Crystal & Symmetry & measured & Theory & Result \\
\hline
CdNa$_2$GeO$_4$ & Pmn2$_1$, #31 & - & DFT (r2SCAN) & volumetric mass density 4.24 g/cm^3; E$_{hull}$ (compound itself excluded from the hull) 9 meV atom⁻¹; cohesive energy 4.07 eV/atom \\
CoBaTeO$_6$ & P312, #149 & - & r²SCAN+U & volumetric mass density 5.38 g/cm^3; E$_{hull}$ (compound itself excluded from the hull) 3 meV atom⁻¹ \\
Co$_3$Re$_2$Si & P6$_3$/mmc, #194 & - & DFT (r2SCAN) & volumetric mass density 14.03 g/cm^3; E$_{hull}$ (compound itself excluded from the hull) -12 meV atom⁻¹; cohesive energy 5.83 eV/atom; Fermi-level density of states 0.54 per eV per atom \\
BiCuCa & P6$_3$/mmc, #194 & - & DFT (PBE) & volumetric mass density 6.81 g/cm^3; cohesive energy 3.14 eV/atom; Fermi-level density of states 0.06 per eV per atom \\
PtUAs & P6$_3$/mmc, #194 & - & DFT (r2SCAN) & volumetric mass density 13.36 g/cm^3; E$_{hull}$ (compound itself excluded from the hull) -7 meV atom⁻¹; cohesive energy 5.67 eV/atom; Fermi-level density of states 0.53 per eV per atom \\
CoKO$_2$ & P4/nmm, #129 & density 3.65 g/cm³ (tetragonal, powder, directly measured, not X-ray density) & r²SCAN+U+rVV10 & volumetric mass density 3.84 g/cm^3; E$_{hull}$ (compound itself excluded from the hull) -34 meV atom⁻¹ \\
MnTaGe & Pnma, #62 & - & DFT (r2SCAN) & volumetric mass density 11.62 g/cm^3; E$_{hull}$ (compound itself excluded from the hull) -36 meV atom⁻¹; cohesive energy 5.36 eV/atom; Fermi-level density of states 0.33 per eV per atom \\
BeCl2 & I-43d & BeCl2 (orthorhombic, Ibam): density 1.899 g/cm³ (298 K); BeCl2 (phase not stated): cohesive energy 258.9 kcal/mol & DFT (r2SCAN) & volumetric mass density 1.84 g/cm^3; E$_{hull}$ (compound itself excluded from the hull) 31 meV atom⁻¹; cohesive energy 3.75 eV/atom \\
Bi$_2$AuNi & P$\bar{3}$m1, #164 & - & DFT (r2SCAN) & volumetric mass density 12.45 g/cm^3; E$_{hull}$ (compound itself excluded from the hull) -4 meV atom⁻¹; cohesive energy 3.17 eV/atom; Fermi-level density of states 0.43 per eV per atom \\
rocksalt KF & - & density 2.48 g/cm³ (cubic, 298 K), cohesive energy 731 kJ/mol, or 3.79 eV per atom (heats of formation) & DFT (r2SCAN) & volumetric mass density 2.57 g/cm^3; E$_{hull}$ (compound itself excluded from the hull) -549 meV atom⁻¹; cohesive energy 3.79 eV/atom \\
Bi$_2$Sn & R$\bar{3}$m, #166 & - & DFT (r2SCAN) & volumetric mass density 7.78 g/cm^3; cohesive energy 2.57 eV/atom; Fermi-level density of states 0.102 per eV per atom \\
La2Ir3PtSi4 & P-4m2 & - & DFT (PBE) & volumetric mass density 10.83 g/cm^3; E$_{hull}$ (compound itself excluded from the hull) 45 meV atom⁻¹; cohesive energy 6.44 eV/atom; Fermi-level density of states 0.52 per eV per atom \\
HfRu$_2$Si & Fm$\bar{3}$m, #225 & - & DFT (PBE) & volumetric mass density 11.46 g/cm^3; cohesive energy 6.87 eV/atom \\
FeMn$_4$H$_3$ & C2/m, #12 & - & DFT (r2SCAN) & volumetric mass density 6.26 g/cm^3; cohesive energy 3.03 eV/atom; Fermi-level density of states 0.426 per eV per atom \\
ScGdO$_3$ & Pnma, #62 & density 6.638 g/cm³ (perovskite, from unit-cell volume) & DFT (PBE) & volumetric mass density 6.52 g/cm^3; E$_{hull}$ (compound itself excluded from the hull) 16 meV atom⁻¹; cohesive energy 6.93 eV/atom \\
AgIO$_3$ & I4/m, #87 & AgIO3 (orthorhombic, Pca21): density 5.89 g/cm³ & DFT (r2SCAN) & volumetric mass density 5.28 g/cm^3; cohesive energy 2.76 eV/atom \\